First-principles data

| Formula | Symmetry | Case | Theory | Remark | Result | observed |
|---|---|---|---|---|---|---|
| Sr4ZrTiMn2O12 | I4/mmm, no. 139 | - | PET-OMat-S (machine-learned potential) | not the ground state | bulk elastic modulus 141 GPa | - |
| Cu2FeSnS4 | Fmm2, no. 42 | Sb_Sn, site fraction 1/4 | GGA-PBEsol | doubtful | total spin magnetic moment of the cell 0.183 μB; highest spin moment of any atom 2.915 μB | - |
| ZrBeSi | P6_3/mmc, no. 194 | Al_Si, site fraction 1/8 | WC | - | energy of substitution 1.3 eV | - |
| NaBiTi2O6 | C2/m, no. 12 | F_O (3-fold site), site fraction 1/18 | GGA-PBE | doubtful | highest spin moment of any atom 0.113 μB | - |
| (010)-oriented GaAl4As5 surface | Cm, no. 8 | film 8.0 angstroms in thickness | HSE06@PBE | - | electron affinity 3.9 eV | - |
| Ga5AlAs5Sb | P3m1, no. 156 | - | r²SCAN | - | formation energy -0.4 eV atom⁻¹ | - |
| (001)-oriented rock-salt SnAs surface | Fm-3m, no. 225 | film 11.4 angstroms in thickness | MACE-MPA-0 (machine-learned potential) | - | surface energy σ 0.3 J/m^2 | - |
| Cd3SSe2 | Cm, no. 8 | neutral V_Cd (site 4 of 6), supercell of 36 atoms | r²SCAN | doubtful: the moment doesn't fit the electron count, so bands are partly filled on this k-mesh | total spin magnetic moment of the cell 1.24 μB; highest spin moment of any atom 0.200 μB | - |
| Fe2CoNi | Cm | (010) surface, 5.0 Å film | r2SCAN+rVV10 | - | D(E) averaged from about 0.2 eV below to about 0.2 eV above EF 0.802 states/eV per atom; spin polarization around the Fermi energy -54.78 %; highest spin moment of any atom 3.160 μB | - |
| BaAl2TiO6 | R-3 | - | GGA-PBE | - | G_Hill 52.28 GPa; Young's modulus E in the Hill approximation 135.3 GPa; elastic stiffness c11 260.8 GPa; elastic stiffness c12 76.68 GPa; elastic stiffness c13 35.10 GPa; elastic stiffness c33 191.2 GPa | - |
| PtFeCo3Ni3 | P4mm, no. 99 | with -1.5% equibiaxial strain applied parallel to (001) | WC | - | D(E) averaged from about 0.4 eV below to about 0.4 eV above EF 1.151 states/eV per atom; spin polarization around the Fermi energy -51.43 %; highest spin moment of any atom 2.684 μB | - |
| rock-salt CaSe | Fm-3m | - | LDA | - | bulk elastic modulus 57 GPa | bulk modulus = 52 GPa (298 K, isothermal) |
| InGa4As5 | R3m, no. 160 | - | MACE-MPA-0 (machine-learned potential) | - | lowest zone-centre optic mode frequency (negative when imaginary) 35.49 cm^-1 | - |
| Al2PAs | Cm | (010) surface, 6.0 Å film | HSE06+D4 | - | theoretical bandgap 1.0 eV | - |
| Fe6Co5Ni | Cmmm | (010) surface, 17.8 Å film | r²SCAN | - | electron work function 4.9 eV | - |
| wurtzite InN | - | Si_N, site fraction 1/18 | GGA-PBE | doubtful: the moment doesn't fit the electron count, so bands are partly filled on this k-mesh | total spin magnetic moment of the cell 0.704 μB; highest spin moment of any atom 0.103 μB | - |